First-principles data

compound & system & method & remark & additional specific resistance due to the solute [fΩ m²] & areal resistance [fΩ m²] & mean reflection coefficient for electrons [%] & Landauer conductance per unit area [×10¹⁵ S/m²] \\
\hline
C solute at the 52.2° asymmetric (3 -4 0)/(2 -11 10) boundary, Σ75, in FCC Cu & lowest arrangement found, 8.34 solute atoms per nm² & PBEsol + Landauer transport & the same calculation in r2SCAN missed its lab check on pure metals' clean boundaries; the solute changed the boundary's structure; a lower structure may exist & 0.368 & 0.563 & 39.7 & 0.7050 \\
Si at the Σ7(321)[-111] symmetric tilt GB in fcc Rh & substitutional at Rh site, 3.7 solute atoms/nm² & LAK + Landauer transport & the same calculation in r2SCAN missed its lab check on pure metals' clean boundaries; the solute changed the boundary's structure; may not be converged & -0.049 & 0.446 & 50.9 & 1.142 \\